Q: What does HISS give for a neutral Zr vacancy defect in zirconium monogermanide (Cmcm) (24-atom cell)?
A: The density of states within about 0.4 eV of the Fermi energy is 0.311 states/eV per atom.

Q: What does DFT (PBEsol) give for Ti2Rh6B (Fm-3m)?
A: The density of states within about 0.4 eV of the Fermi energy is 0.532 states/eV per atom.